Computed values

Task: estimate the HSE06 result for orthorhombic RhSn₁₂Ge₃O₃₁Cl in Fmm2.
Answer: average volume per atom 11.7 Å³ per atom

Task: estimate the GGA-PBEsol result for monoclinic La₂TiTa₃N₈ in Cm.
Answer: heat of formation -1.43 eV/atom

Q: What does r²SCAN give for WP in P-6m2?
A: The net magnetization is 0.00 Bohr magnetons per atom.

Task: estimate the r²SCAN result for orthorhombic Rh₂SiAs in Pmn2₁.
Answer: net magnetization 0.00 Bohr magnetons per atom

Task: estimate the HSE06 result for monoclinic Ga₂TaSbO₈ in C2/c.
Answer: calculated smallest direct gap 4.81 eV and calculated band gap including spin-orbit coupling 4.81 eV

Q: What does r2SCAN+U give for wakefieldite (YVO₄)?
A: The mass per unit volume is 4.24 g/cm3 and the energy above the convex hull of competing phases is -194 meV atom⁻¹.
Experimentally, it has a density of 4.22 g/cm³ (298 K).

Task: estimate the r2SCAN+rVV10 result for trigonal Tl₂WO₆ in P321.
Answer: net magnetization 0.00 Bohr magnetons per atom

Task: estimate the HSE06 result for tetragonal CaBiOBr₂F in P4/nmm.
Answer: calculated electronic band gap 3.35 eV

Q: What does r²SCAN give for orthorhombic Cd₃SeS₂ in Immm?
A: The average volume per atom is 21.2 Å³ per atom.

Q: What does HSE06 give for monoclinic Ba₃SrZrW₃O₆N₆ in Cc?
A: The calculated electronic band gap is 1.85 eV.

Task: estimate the r2SCAN+rVV10 result for orthorhombic Sr₅Bi₂Sb₂ in Cmce.
Answer: calculated electronic band gap 0.07 eV

Q: What does r2SCAN+U give for the (010) surface of Sr2V3O9 in Cc?
A: The H₂O adsorption energy at a metal or metalloid cation site is -1.01 eV, the NH₃ adsorption energy at a metal or metalloid cation site is -0.96 eV and the ΔΔE_ads(H₂O − NH₃) at a metal/metalloid ion site is -0.05 eV.

Task: estimate the r2SCAN+rVV10 result for CuSbAs2 in P-4m2 (face: (0 0 1)).
Answer: area fraction of {001} facets in the Wulff shape 0.0 %

Task: estimate the r2SCAN+U result for triclinic Cu₃MoO₄ in P-1.
Answer: incompressibility 96 GPa

Q: What does r²SCAN give for cubic LiTa₃O₃ (111) in Pm-3m?
A: The γ_surf is 1.01 J m⁻².

Q: What does HSE06 give for zircon-type LuVO₄?
A: The heat of formation is -3.10 eV/atom.

Task: estimate the r²SCAN result for tetragonal CaB₂C₂ in P4/mbm.
Answer: heat of formation -0.41 eV/atom

Q: What does r²SCAN give for the (001) surface of VAl14 in P42/mnm?
A: The workfunction is 4.17 eV.

Q: What does r²SCAN give for the Va_O⁰ defect in orthorhombic Tl₄RhRu₃O₁₄ in Pmma (oxygen-rich environment)?
A: The ΔEf is 0.47 eV.

Task: estimate the r²SCAN result for orthorhombic ScSbS₃ (001) in Pnma.
Answer: γ_surf 0.10 J m⁻²

Q: What does HSE06 (on a learned potential's structures, which DFT didn't relax again where its forces were small, with any size correction from that potential's own relaxations, and in HSE06's lattice) give for inverse spinel Mg₂TiO₄ in Imma?
A: The HSE06-calculated migration energy Em of H_i along the easiest route is 0.26 eV.

Q: What does r2SCAN+U give for monoclinic K₂FeGeSi₂O₉ in P2₁/m (remark: the magnetic order is undecided)?
A: The net magnetization is 0.27 Bohr magnetons per atom.

Q: What does HSE06 give for tetragonal BaSm₂ZnSe₅ in I4/mcm (remark: 4f levels left out)?
A: The calculated electronic band gap is 1.35 eV.

Q: What does r²SCAN give for monoclinic TlLaSi₂O₆ in C2/c?
A: The average volume per atom is 14.7 Å³ per atom.